DFT results

An O vacancy (charge 0; 2.7 Å into the amorphous SiO2 from the interface at the Si face (0001) of 4H-SiC; nearest its centre are Si at 1.3 Å, Si at 1.4 Å and O at 2.3 Å) in a stack of SiO$_{2}$ on polar 4H-SiC surfaces was studied in PBEsol on HSE06 geometries (remark: atoms' shifts narrowly missed their lab check; one small model of the interface), where its initial-state Si 2p binding-energy shift caused by the defect (one atom 3.8 Å from the defect's centre, the higher in value of 2 sorts there) equals 0.09 eV.